First-principles data

a-GaZnO (Ga:Zn = 1:1), O atom (bonded to 2 Ga and 1 Zn at 1.82 to 2.01 Å), defect-free, melt-quenched sample 3; DFT (r2SCAN) (remark: such values missed their lab check; a learned potential made the glass); nuclear quadrupole coupling constant C_Q of ¹⁷O: 5.78 MHz; electric field gradient asymmetry parameter: 0.55